First-principles data

Crystal; Space group; Case; Functional; Surface energy γ [J m-2]
Ba₇Sr₄Ca; C2/m, monoclinic; (310) facet, Ba₇Sr₄Ca termination above Ba₇Sr₄Ca; r2SCAN; 0.35
PdIn; Pm-3m; (110) surface, ending in PdIn over PdIn; r2SCAN; 0.88
spinel Y₂CdS₄; -; (110) facet, half a plane of Y termination above S; r²SCAN+rVV10; 1.08
Mg₃PdO₂(BO₃)₂; C2/m, monoclinic; (100) facet, O termination above Mg, O and B; r2SCAN; 0.67
CaGa4; I4/mmm; (112) surface, ending in Ga over CaGa2; r2SCAN; 0.61
MnP-type RhSb; -; (001) facet, Sb termination above Rh; r2SCAN; 1.02
BaGdAuSe3; Cmcm; (010) surface, ending in half a plane of Ba over 2 Se; r²SCAN+rVV10; 0.75
ScTaRu₂; P4/mmm, tetragonal; (001) facet, half a plane of Sc termination above Ru; r2SCAN; 2.57
BaFe₂IrO₆(O₂); P1̄, triclinic; (001) facet, half a plane of Ba termination above O; r2SCAN; 0.39
TaVO₅; P2₁/c, monoclinic; (101̄) facet, O termination above O, O, V, V, O and TaO₃; r2SCAN; 0.93
AgMg₂InTe₄; I4̄2m, tetragonal; (001) facet, half a plane of Mg termination above 2 Te; r²SCAN+rVV10; 0.56
AuRuTe4; P2/m; (001) surface, ending in half a plane of Au over Te; r²SCAN+rVV10; 0.86
SrAg₂Ge₂; I4/mmm, tetragonal; (001) facet, half a plane of Ag termination above Ge; r2SCAN; 1.03
LaGaTeO6; P-31c; (10-10) surface, ending in Ga (out of GaTe) over half a plane of O, half a plane of O, Te (out of GaTe) and La2O4; r2SCAN; 1.10
KGaCr₂O₈; C2/m, monoclinic; (112̄) facet, O termination above O and 2 O; r2SCAN; 0.30
C₉H₁₀AgNO₃; P2₁, monoclinic; (001) facet, 2 H termination above O; r²SCAN+rVV10; 0.21